Calculated properties

According to LAK on r2SCAN geometries, a Ga atom (neighbours O at 1.87, 1.89, 1.92, 1.95 and 1.97 Å; nearest metal Ga at 2.82 Å; 4.1 Å from the defect) at an O vacancy (charge +1; the missing O was bonded to 3 Ga; nearest metals Ga at 2.0 Å, Ga at 2.4 Å, Ga at 2.5 Å, Ga at 3.1 Å and Zn at 3.5 Å) in a-GaZnO (Ga:Zn = 5:1) (remark: a learned potential made the glass; this form is never the stable one in HSE06) has a net s spin on the atom (in its PAW sphere) of 0.002 electrons, a net p spin on the atom (in its PAW sphere) of 0.000 electrons and a net d spin on the atom (in its PAW sphere) of 0.001 electrons.

According to HSE06 on r2SCAN+rVV10 geometries, antipolar orthorhombic (Pbca) Hf0.5Zr0.5O2 with Ti on 6.25% of the cation sites (clamped to the polar phase's (111) plane at +1% biaxial strain, in its own lowest orientation, one quasi-random Hf15Zr15Ti2O64 cell) (remark: not checked against measurements) has a highest filled level relative to the polar Pca21 film's (aligned at the anions) of -0.07 eV and a lowest empty level relative to the polar Pca21 film's (aligned at the anions) of -0.16 eV.

According to LAK on r2SCAN geometries, an O atom (bonded to 1 Ga and 2 Zn at 1.80 to 1.98 Å) in amorphous InGaZnO4 (cooled at 3 K/ps) (defect-free, quenched sample 7) (remark: such values missed their lab check; a learned potential made the glass) has a quadrupole coupling C_Q of ¹⁷O of 5.07 MHz.

According to optB88-vdW//rev-vdW-DF2, Al(CH3CH(CH2)CH3)(Me-amd) adsorbed on Al/Ni-terminated NiAl(110) (Me-amd: N,N'-dimethylacetamidinate) (remark: the same calculation in rev-vdW-DF2 missed its lab check) has a formation energy (against Al(s), CH4(g), NH3(g) and H2(g)) of 3.82 eV.

According to PBEsol, B2 ZrRu (space group Pm-3m) (r2SCAN structure) has a ballistic conductance per area (across the (001) plane) of 0.449 ×10¹⁵ S/m², a ballistic conductance per area (across the (110) plane) of 0.444 ×10¹⁵ S/m² and a ballistic conductance per area (across the (111) plane) of 0.442 ×10¹⁵ S/m².

According to r2SCAN with HSE06 band edges, interstitial Si in wurtzite ZnO (space group P63mc) (remark: a lower state may be missing; a further charge may be stable) has a highest stable charge of 4 e and a lowest stable charge of 3 e.

At the B2GP-PLYP-D3(BJ)//ωB97X-D3(BJ) level, the gas-phase dissociative ionization e⁻ + Fe(CO)4(CNMe) → Fe(CO)4⁺ + CNMe + 2 e⁻ (CNMe: methyl isocyanide) (remark: this method's mean absolute error is over its lab check's limit; the double hybrid and the other functionals disagree; a ground state's spin is unsure) shows a thermochemical threshold energy at 0 K of 11.14 eV.

At the r2SCAN level, O-site vacancy in amorphous quaternary In–Ga–Zn–O, In:Ga:Zn = 1:3:2 (168-atom model no. 1, E$_{F}$ = E$_{CBM}$, chemical potential from ½O$_{2}$) (remark: a learned potential made the glass; not checked against measurements; corrected for the glass's own relaxation) shows a lowest formation energy plus long-range migration barrier (charge +2) of 4.01 eV.